{"compound": "Pd2Pt4In2B", "space_group": "I4/mmm, no. 139", "method": "r²SCAN", "electrons per atom (filled shells, In 5p)": 2.0, "band centre from the Fermi level (filled shells, In 5p) [eV]": -4.65, "electrons per atom (filled shells, B 2p)": 2.4, "band centre from the Fermi level (filled shells, B 2p) [eV]": -6.13}